First-principles data

formula & case & functional & remark & atoms-in-molecules (AIM) charge on Hf in the ground state [e] & QTAIM charge of Hf in the presence of the core hole, including the hole's charge [e] \\
\hline
non-crystalline HfO$_{2}$ carrying 6.7 fluorine atoms per nm² of surface & surface Hf atom (bonded to 6 O, and to Cl of the adsorbate; 3.9 Å below the adsorbate-free surface's top heavy atom) beside intact adsorbed TiCl4, θ = 0.84 nm⁻² & r2SCAN on r2SCAN+rVV10 geometries & one small patch, and a learned potential made the glass; the surface is metastable, as it has a lower form; a bond of the surface opens & 2.62 & 2.73 \\